DFT results

According to r2SCAN, tetragonal USi2 has a calculated band gap in the presence of spin-orbit coupling of 0.00 eV.
According to r2SCAN, CoInSb (space group F-43m) has a calculated band gap in the presence of spin-orbit coupling of 0.00 eV.